Simulation summary

CaAl2 (space group P6/mmm), started as P-3m1 / PBEsol (remark: doubtful: it includes the strain energy of another functional's geometry) / energy relative to the P6/mmm structure -2.43 meV/atom
hexagonal Ru3LaSi2 (space group P6/mmm), initial space group P63/mcm / SevenNet-0 (machine-learned potential) / energy relative to the P6/mmm structure -0.01 meV/atom
tetragonal WS3 (space group P4/nmm) / r²SCAN (remark: doubtful: it includes the strain energy of another functional's geometry) / energy relative to the P6/mmm structure -57.31 meV/atom
hexagonal BiMg2 (space group P-6m2) / SevenNet-l3i5 (machine-learned potential) (remark: doubtful: it relaxed to a cell whose proportions differ from the given one's by over 8%) / energy relative to the P6/mmm structure -52.32 meV/atom
Ti (space group I4/mmm) / LDA (remark: doubtful: it includes the strain energy of another functional's geometry) / energy relative to the P6/mmm structure 98.01 meV/atom
cubic Nb (space group Im-3m) / r²SCAN (remark: doubtful: it includes the strain energy of another functional's geometry) / energy relative to the P6/mmm structure -190.3 meV/atom
cubic PbIr (space group Pm-3m) / MS2 (remark: doubtful: it includes the strain energy of another functional's geometry) / energy relative to the P6/mmm structure 315.2 meV/atom